a-HfO2 with a surface OH coverage of 6.7 per nm², reaction [C7H17NO2Si]H* + Hf(NMe2)4 → [C7H17NO2Si]Hf(NMe2)3* + HNMe2 (Hf(NMe2)4 = tetrakis(dimethylamido)hafnium) at a full inhibitor layer of (3-aminopropyl)triethoxysilane (bound by APTES + H* → SiC7H18NO2* + C2H6O; 1.7 per nm²), 1.19 nm² supercell, gas pressure 10 Pa by transition-state theory on rev-vdW-DF2//r2SCAN+rVV10 (remark: not checked against measurements; one patch of a glass that a learned potential made; with estimated vibrations) => base-10 logarithm of the per-site net rate in s⁻¹ at 150 °C, assuming no competing reactions -2.5, base-10 logarithm of the per-site net rate in s⁻¹ at 250 °C, assuming no competing reactions -3.4, base-10 logarithm of the per-site net rate in s⁻¹ at 350 °C, assuming no competing reactions -4.0
wurtzite CoO(0001) with 5.7 bridging OH per nm² (a model of cobalt's native oxide), carrying the product of MoOF4 → MoOF3* + F*, reaction MoOF3* + H2 → MoHOF2* + HF, 1.40 nm² cell, gas at 10 Pa by transition-state theory on r2SCAN+rVV10 (remark: not checked against measurements; a lower path may exist; a spin crossing wasn't calculated; the precursor's own reaction is doubtful; the products lie above the transition state; the saddle covers only part of the step) => base-10 logarithm of the per-site net rate in s⁻¹ at 150 °C, assuming no competing reactions -13.8, base-10 logarithm of the per-site net rate in s⁻¹ at 250 °C, assuming no competing reactions -10.1, base-10 logarithm of the per-site net rate in s⁻¹ at 350 °C, assuming no competing reactions -7.6, base-10 logarithm of the per-site net rate in s⁻¹ at 450 °C, assuming no competing reactions -5.8
clean (111) surface of copper, reaction TiI4 → TiI3* + I* at a full inhibitor layer of aniline (bound by aniline → C6H6N* + ½ H2; 5.4 per nm²), less one molecule per cell,, 1.48 nm² supercell, gas pressure 10 Pa by transition-state theory on rev-vdW-DF2//r2SCAN+rVV10 (remark: not checked against measurements; the product can fall back, so it assumes a further step that takes 1 s; with estimated vibrations) => base-10 logarithm of the per-site net rate in s⁻¹ at 250 °C, assuming no competing reactions -11.2, base-10 logarithm of the per-site net rate in s⁻¹ at 400 °C, assuming no competing reactions -11.5, base-10 logarithm of the per-site net rate in s⁻¹ at 550 °C, assuming no competing reactions -11.7
clean (0001) surface of ruthenium, reaction [C8H17S]* + HfCp(NMe2)3 → NMe2* + [C8H17S]Hf(C5H5)(NMe2)2 (HfCp(NMe2)3 = (cyclopentadienyl)tris(dimethylamido)hafnium) at a full inhibitor layer of 1-octanethiol (bound by OctSH → C8H17S* + ½ H2; 5.7 per nm²), less one molecule per cell,, 1.57 nm² supercell, gas pressure 10 Pa by transition-state theory on optB88-vdW//r2SCAN+rVV10 (remark: not checked against measurements; from a constrained structure, not a true saddle; the final products' energy is unknown; the reference layer relaxed to a lower form; with estimated vibrations) => base-10 logarithm of the per-site net rate in s⁻¹ at 150 °C, assuming no competing reactions -67.7, base-10 logarithm of the per-site net rate in s⁻¹ at 250 °C, assuming no competing reactions -56.1, base-10 logarithm of the per-site net rate in s⁻¹ at 350 °C, assuming no competing reactions -48.2